Simulation summary

Sc₄TiMnCo₆ in P3̄m1, no. 164; GGA-PBEsol; N(E) within ~0.4 eV of E_F: 0.995 states/eV per atom; spin polarisation of the electronic states near the Fermi level: 2.65 %; largest atomic spin magnetic moment: 1.153 Bohr magnetons
HfTaTeSSe2 in Pm; HSE06 hybrid DFT; N(E) within ~0.4 eV of E_F: 0.361 states/eV per atom
Ir₃CuAl₄ in I4/mmm, no. 139, ordered, space group I4/mmm, 42% unlike pairs; vdW-DF-C09; N(E) within ~0.4 eV of E_F: 0.277 states/eV per atom
NbS₂ in Pa3̄, no. 205; GFN1-xTB (tight binding) (remark: doubtful: this method may have relaxed the cell to another structure than the given one); N(E) within ~0.4 eV of E_F: 2.244 states/eV per atom; energy relative to the R3m phase: 2.98 meV atom⁻¹
CoIrSb2O8 in P-1, +0.75% biaxial strain in the (010) plane; DFT-LDA; N(E) within ~0.4 eV of E_F: 0.514 states/eV per atom
Ti₅Al₃C in P6₃/mcm, no. 193; r2SCAN meta-GGA; N(E) within ~0.4 eV of E_F: 0.820 states/eV per atom
NbMoSn₂S₈ in C2/m, no. 12; AM05; N(E) within ~0.4 eV of E_F: 0.463 states/eV per atom
FeCo₆Ga₃ in P2₁/m, no. 11, under uniaxial strain of -3% in the [100] direction; r2SCAN meta-GGA; N(E) within ~0.4 eV of E_F: 0.491 states/eV per atom; spin polarisation of the electronic states near the Fermi level: -31.36 %; largest atomic spin magnetic moment: 3.046 Bohr magnetons; strain-induced change in total energy: 8.763 meV atom⁻¹; uniaxial stress (+ tensile, − compressive): -8.162 GPa
SrPtPb in P2₁3, no. 198, (001) biaxial strain, ε = +3%; GGA-PBEsol; N(E) within ~0.4 eV of E_F: 0.516 states/eV per atom; strain-induced change in total energy: 10.37 meV atom⁻¹; avg. in-plane stress (+ = tension): 1.847 GPa
ZrTa₆C₇ in C2/m, no. 12, (001) biaxial strain, ε = +3%; WC; N(E) within ~0.4 eV of E_F: 0.317 states/eV per atom
Mn₃NP in Cmcm, no. 63, without spin polarization; OFR2; N(E) within ~0.4 eV of E_F: 1.334 states/eV per atom
VMoSiGe3 in Cm; r2SCAN+SOC; N(E) within ~0.4 eV of E_F: 0.335 states/eV per atom
WSn3S7Te in Pm; r2SCAN+rVV10; N(E) within ~0.4 eV of E_F: 0.205 states/eV per atom
Cd10SSeTe8 in C2/m; GGA-PBEsol; N(E) within ~0.4 eV of E_F: 0.361 states/eV per atom
V₁₂PbAs₃ in Fm3̄, no. 202; r2SCAN meta-GGA; N(E) within ~0.4 eV of E_F: 0.804 states/eV per atom
MgZrRuRh in F4̄3m, no. 216; BEEF-vdW; N(E) within ~0.4 eV of E_F: 0.550 states/eV per atom
LiCa₅Zn₅Sn in Imm2, no. 44; HSE06 hybrid DFT; N(E) within ~0.4 eV of E_F: 0.452 states/eV per atom
Au₆InGe in Fmmm, no. 69; MGGAC; N(E) within ~0.4 eV of E_F: 0.304 states/eV per atom
C12H16Cl2AuN4O2 in P-1, at 8 GPa; HSE06+D3(BJ) (remark: doubtful: the average over energy may be far from the value at the Fermi level itself, and can even change the other way); N(E) within ~0.4 eV of E_F: 0.058 states/eV per atom
PbTa₅C₃Ge₃ in P3m1, no. 156; r2SCAN meta-GGA; N(E) within ~0.4 eV of E_F: 0.525 states/eV per atom
TiFe₂In in P4/mmm, no. 123, up-up-down-down spin configuration; DFT-LDA; N(E) within ~0.4 eV of E_F: 1.211 states/eV per atom; largest atomic spin magnetic moment: 0.388 Bohr magnetons
In5Te6 in C2/m, -1.5% biaxial strain in the (010) plane; GGA-PBEsol; N(E) within ~0.4 eV of E_F: 0.294 states/eV per atom; strain-induced change in total energy: 2.867 meV atom⁻¹; avg. in-plane stress (+ = tension): -1.085 GPa
Fe5GaSn2 in P4/mmm; GGA-PBEsol; N(E) within ~0.4 eV of E_F: 1.133 states/eV per atom; spin polarisation of the electronic states near the Fermi level: -41.99 %; largest atomic spin magnetic moment: 2.651 Bohr magnetons
InNi₈CuSn₂ in P3m1, no. 156, in the PdNi₈CuSn₂ lattice; r2SCAN+rVV10; N(E) within ~0.4 eV of E_F: 0.745 states/eV per atom